Calculated properties

r2SCAN meta-GGA predicts that cubic WAg [Pm-3m] (3 GPa) has a DOS near EF (about ±0.2 eV) of 1.171 states/eV per atom and a mean Fermi speed of 3.956 10⁵ m/s.
DFT-LDA gives monoclinic PdPbS4 [P2/m] a DOS near EF (about ±0.2 eV) of 0.317 states/eV per atom.
r2SCAN meta-GGA predicts that Si5Ge3C2 [Cm] has a DOS near EF (about ±0.2 eV) of 0.053 states/eV per atom.
r2SCAN-L predicts that tetragonal ordered Ta0.5Nb0.5Zn3 [P4/mmm] has a DOS near EF (about ±0.2 eV) of 0.341 states/eV per atom.